Calculated properties

r²SCAN predicts that MgCuZn11 (space group C2/m) has an EFG tensor eigenvalue Vzz for Mg of -0.23 ×10²¹ V/m², an asymmetry parameter of the electric field gradient at Mg of 0.54, a Mg NQCC (absolute value) of 1.10 MHz, a highest zero-field quadrupole resonance frequency of the Mg nuclei of 0.314 MHz, an EFG tensor eigenvalue Vzz for Cu of 0.92 ×10²¹ V/m² and an asymmetry parameter of the electric field gradient at Cu of 0.00.